Calculated properties

PBEsol run on PdCa3, (010) film, about 10 Å thick finished: density of states within about 0.2 eV of the Fermi energy = 0.678 states/eV per atom
r²SCAN run on rhombohedral Pd2Mo(0001) slab (No. 166), 6.7 Å film finished: density of states within about 0.2 eV of the Fermi energy = 1.018 states/eV per atom
r²SCAN run on CuZrHfSi4, (001) film, about 7 Å thick (on the ordered crystal's own axes), with Zn for the outermost Cu finished: density of states within about 0.2 eV of the Fermi energy = 0.397 states/eV per atom
BEEF-vdW run on monoclinic Ga2Ni5Pt2(110) slab (No. 12), 13.5 Å film finished: density of states within about 0.2 eV of the Fermi energy = 1.263 states/eV per atom
rMGGAC run on cubic PtRuP (No. 216) finished: density of states within about 0.2 eV of the Fermi energy = 0.322 states/eV per atom, mean Fermi speed = 8.898 10⁵ m/s
SOGGA run on orthorhombic Pd3Se2(100) slab (No. 63), 5.4 Å film (remark: doubtful) finished: density of states within about 0.2 eV of the Fermi energy = 0.474 states/eV per atom
r2SCAN+D3(BJ)-ATM run on La3BiSe2 (P-3m1) finished: density of states within about 0.2 eV of the Fermi energy = 0.470 states/eV per atom
r²SCAN run on AlNiLaMg, (110) film, about 8 Å thick (on the ordered crystal's own axes) finished: density of states within about 0.2 eV of the Fermi energy = 0.689 states/eV per atom
TASK run on tetragonal Mo4W5Nb(101) slab (No. 123), 12.4 Å film finished: density of states within about 0.2 eV of the Fermi energy = 0.675 states/eV per atom
r2SCAN+rVV10 run on orthorhombic IrZrAs (No. 44) finished: density of states within about 0.2 eV of the Fermi energy = 0.341 states/eV per atom
r²SCAN run on orthorhombic RuMo2Nb3(010) slab (No. 65), 6.7 Å film finished: density of states within about 0.2 eV of the Fermi energy = 0.947 states/eV per atom
HSE06 run on hexagonal WNb2CN2(11-20) slab (No. 187), 5.9 Å film finished: density of states within about 0.2 eV of the Fermi energy = 0.336 states/eV per atom
HSE06 run on rhombohedral IrLaAs2(11-20) slab (No. 166), 8.1 Å film (remark: doubtful) finished: density of states within about 0.2 eV of the Fermi energy = 0.251 states/eV per atom
PBEsol run on Sc6Ru5Ge (Immm), (001) surface, 13.5 Å film (remark: doubtful) finished: density of states within about 0.2 eV of the Fermi energy = 0.686 states/eV per atom
r²SCAN run on ZrAu2Ga (Fm-3m) (remark: doubtful) finished: density of states within about 0.2 eV of the Fermi energy = 0.337 states/eV per atom
LDA run on tetragonal Al4CuTi5(101) slab (No. 123), 5.5 Å film finished: density of states within about 0.2 eV of the Fermi energy = 1.397 states/eV per atom
HISS run on rhombohedral Ag3Pt(11-20) slab (No. 166), 7.0 Å film (remark: doubtful) finished: density of states within about 0.2 eV of the Fermi energy = 0.243 states/eV per atom
r²SCAN run on Nb3Ag2 (I4/mmm), (110) surface, 4.7 Å film finished: density of states within about 0.2 eV of the Fermi energy = 0.810 states/eV per atom
AM05 run on Pd2NiAu (R-3m), (11-20) surface, 8.3 Å film finished: density of states within about 0.2 eV of the Fermi energy = 1.498 states/eV per atom, spin polarization around the Fermi energy = -68.86 %, maximum site-projected spin moment = 0.971 Bohr magnetons
HSE06 run on monoclinic IrFe2 (No. 12) finished: density of states within about 0.2 eV of the Fermi energy = 0.363 states/eV per atom, spin polarization around the Fermi energy = -24.34 %, maximum site-projected spin moment = 3.310 Bohr magnetons
PBEsol run on monoclinic Au6RuHf2(001) slab (No. 12), 18.5 Å film finished: density of states within about 0.2 eV of the Fermi energy = 0.358 states/eV per atom
LDA run on orthorhombic AgPSe(100) slab (No. 62), 12.3 Å film finished: density of states within about 0.2 eV of the Fermi energy = 0.153 states/eV per atom
r²SCAN run on orthorhombic Cr3V(010) slab (No. 63), 8.0 Å film finished: density of states within about 0.2 eV of the Fermi energy = 0.866 states/eV per atom
r²SCAN run on hexagonal Al3Cu2NiY3(10-10) slab (No. 189), 12.0 Å film finished: density of states within about 0.2 eV of the Fermi energy = 0.817 states/eV per atom